First-principles data

Formula & System & Theory & Remark & Isotropic ²⁵Mg hyperfine coupling a [MHz] & Axial ²⁵Mg hyperfine coupling b (A∥ = a + 2b) [MHz] \\
\hline
MgO & hydrogen–sodium complex (H_i–Na_Mg), charge -1, spin 1/2, about C3v symmetry, nucleus: Mg with 6 O at 2.05 to 2.11 Å, 3.55 Å from the atom with the most spin, mean of 3 alike & PBEsol on HSE06 geometries & this charge is never the stable one; the isotropic part lacks core polarization & -1.08 & -0.14 \\